Formula & Symmetry & Case & Method & Calculated band gap [eV] & lab value \\
\hline
C10H11NTe & #2 & at 2 GPa & r2SCAN+D4+SOC & 2.81 & - \\
AuTaBr6 & R-3 & - & mTASK & 1.31 & - \\
CoNi5Al & #107 & - & GAM & 0.00 & - \\
ZrRuSi & #189 & +3.6% shear strain between [1-100] and [0001] & MS-B86bl & 0.00 & unstrained ZrRuSi (Fe2P type, P-62m): band gap 0 eV (a metal, no gap) \\